Simulation summary

crystal & space group & system & method & remark & magnetic moment per atom [μ_B/atom] & experiment \\
\hline
Cu & - & thin (111)-oriented layer, about 10 Å thick, with nickel in place of the outermost copper & DFT (PBE) & doubtful & 0.1 & - \\
Fe2B & I4/mcm, no. 140 & - & DFT (PBE) & - & 1.2 & saturation moment per atom = 1.27 μB (0 K, absolute saturation) \\
Ni2ZnO4 & I41/a, no. 88 & - & HSE06 hybrid DFT & - & 0.3 & - \\
MnP & Pnma, no. 62 & (100) face, 10.3-Å-thick slab & DFT-LDA & - & 0.9 & - \\
FePtNi2 & Pmmm, no. 47 & (110) face, 6.3-Å-thick slab & DFT (PBEsol) & - & 1.2 & - \\
NiAs & - & (11-20) film, about 7 Å thick, with Fe for the outermost Ni & DFT (PBE) & - & 0.4 & - \\
Mn2CoNi & P4/mmm, no. 123 & - & DFT (PBEsol) & - & 2.2 & - \\
inverse Heusler Mn2RuSi & F-43m & - & DFT (PBEsol) & doubtful & 0.5 & - \\
MnCoGe2 & P6/mmm, no. 191 & - & DFT (PBEsol) & - & 0.4 & - \\
TiVO4 & P-421m, no. 113 & (100) face, 6.8-Å-thick slab & r2SCAN meta-GGA & - & 0.2 & - \\
NiFe & C2/m, no. 12 & (100) face, 8.2-Å-thick slab & DFT (PBE) & - & 1.7 & - \\
MnCoFeNi5 & P4/mmm, no. 123 & - & DFT (PBEsol) & - & 1.2 & - \\